binary-encounter-Bethe (BEB) theory on G0W0 levels//ωB97X-D3(BJ) gives gaseous GaMe3(C2H4) (name: (ethylene)trimethylgallium) (remark: not checked against measurements) an energy of the electron-impact ionisation cross-section maximum of 72 eV. PBEsol ΔSCF on r2SCAN+rVV10 geometries predicts that a surface Zr atom (bonded to 6 O, and to O of the adsorbate; 1.6 Å below the adsorbate-free surface's top heavy atom) beside intact adsorbed W(CO)6 on hydroxylated monoclinic ZrO2(-111), with 4.5 bridging OH per nm² (coverage 0.75 per nm²) (remark: its lab check passed, but had no case like this; its calibration, in a metal, may not carry over; less sure for a transition metal in a compound) has a Zr 3d5/2 binding energy (referenced to the vacuum level of the adsorbate-free surface, calibrated to one measured line) of 185.61 eV. rev-vdW-DF2 gives an interstitial O atom in the subsurface layers of the Si/Ti-terminated Ti₅Si₃(0001) slab (energetically most favourable site up to 2.15 Å into the slab, at 2.1 O atoms per square nanometre) a maximum host-atom displacement Δr_max of 0.11 Å and a lattice distortion energy of the host of 0.13 eV. r2SCAN meta-GGA predicts that a Ge_{Al}-Hᵢ pair in aluminium nitride (AlN) (charge 0, Cs symmetry, local vibrational mode: the 2nd highest of 3) has a harm. freq. of 1616 cm^-1 and a harmonic frequency with the defect's H replaced by D of 1166 cm^-1.